Calculated properties

As4Te4(100) surface in P2_1/c, monoclinic; r2SCAN+rVV10; surface energy 0.18 J/m2